Simulation summary

formula & case & method & remark & shortest C–Ru bond length between adsorbate and surface [angstrom] & shortest H–Ru bond length between adsorbate and surface [angstrom] & largest C-C bond length inside the adsorbate [angstrom] & maximum Ru-C bond length within the adsorbate [angstrom] & intra-adsorbate C–H bond length [angstrom] \\
\hline
Ru(EtCp)2 adsorbed on Ru(0001) precovered with 10.1 H per nm² & 1.59 nm² cell & rev-vdW-DF2 & the search may have missed a lower arrangement of the layer & 2.37 & 1.98 & 1.53 & 2.23 & 1.15 \\